Calculations on a neutral Ge antisite on the Fe site (site 2 of 2) in Fe6AlGe in No. 187 (24-atom cell) with r2SCAN yield an average outward relaxation of the first-neighbor shell around the defect of 0.028 Å and a maximum atomic displacement in the host lattice of 0.138 Å. Calculations on a neutral vacant Sb site in LaYAsSb in No. 160 (28-atom cell) with r2SCAN yield an average outward relaxation of the first-neighbor shell around the defect of 0.063 Å and a maximum atomic displacement in the host lattice of 0.083 Å. Calculations on a neutral Hf-on-In antisite in HfFeRhIn in F-43m (32-atom cell) with r2SCAN yield an average outward relaxation of the first-neighbor shell around the defect of -0.057 Å and a maximum atomic displacement in the host lattice of 0.064 Å. With r2SCAN+D3(BJ), we obtain for a neutral vacant Nb site (4-fold site) in Nb2W2S7Te in No. 1 (24-atom cell) an average outward relaxation of the first-neighbor shell around the defect of -0.114 Å and a maximum atomic displacement in the host lattice of 0.442 Å. With r2SCAN, we obtain for a neutral vacant Ge site in Ti6GeSi2 in No. 157 (54-atom cell) an average outward relaxation of the first-neighbor shell around the defect of -0.163 Å and a maximum atomic displacement in the host lattice of 0.334 Å. Calculations on a neutral vacant Se site (next to 2 Cr and 1 V) in V2Cr2GaSe8 in No. 44 (26-atom cell) with r2SCAN yield an average outward relaxation of the first-neighbor shell around the defect of 0.163 Å and a maximum atomic displacement in the host lattice of 0.224 Å. Calculations on a neutral Cu antisite on the W site (next to 4 Ag and 8 Al) in W2Ag2CuAl3 in No. 99 (32-atom cell) with r2SCAN yield an average outward relaxation of the first-neighbor shell around the defect of -0.011 Å and a maximum atomic displacement in the host lattice of 0.070 Å. Calculations on a neutral vacant Al site (site 3 of 6) in Ir3RhAl6 in No. 156 (30-atom cell) with r2SCAN yield an average outward relaxation of the first-neighbor shell around the defect of -0.015 Å and a maximum atomic displacement in the host lattice of 0.043 Å.